First-principles data

PBE predicts that bcc Fe (space group Im-3m) has a net magnetic moment μ of 2.17 μ_B/atom. Measurements on it find a saturation moment per atom of 2.219 μB (bcc, extrapolated to 0 K).
r2SCAN predicts that the (100) surface of AgAl5 (space group C2/m) (7.0 Å film) has a surface energy σ of 0.91 J/m².
PET-OMat-S (machine-learned potential) predicts that Li6Sb2Se3S3 (space group P1) has a heat of formation of -0.90 eV/atom.
vdW-DF-cx predicts that a two-dimensional (2D) nanosheet of Hf3S5Se (space group Cm) (1 ML) (remark: doubtful) has an electron affinity (EA) of 5.20 eV.